crystal	symmetry	case	method	remark	A_iso(³¹P) [MHz]	dipolar ³¹P hyperfine coupling T (A∥ = A_iso + 2T) [MHz]
cubic indium phosphide	F-43m	In on the P site (In_{P}), charge +2, spin 1, about C3v symmetry, nucleus: P with 4 In at 2.52 to 2.57 Å, 4.3 Å from the atom with the most spin, mean of 6 alike	HSE06	the ground state is unsure; the isotropic part lacks core polarization	22.6	10.6
wurtzite GaN	P63mc	B on Ga's site next to P on N's site, charge +1, spin 1/2, about Cs symmetry, nucleus: P with 1 B at 2.15 Å and 3 Ga at 2.25 to 2.26 Å, part of the defect and with the most spin	HSE06	this charge is never the stable one; the isotropic part lacks core polarization	189	157
zinc blende gallium phosphide	F-43m	substitutional Ge on the P site (Ge_{P}), charge 0, spin 1/2, about C1 symmetry, nucleus: P with 4 Ga at 2.35 to 2.37 Å, 3.83 Å from the atom with the most spin	HSE06	sensitive to the k-mesh; the isotropic part lacks core polarization	16.5	11.9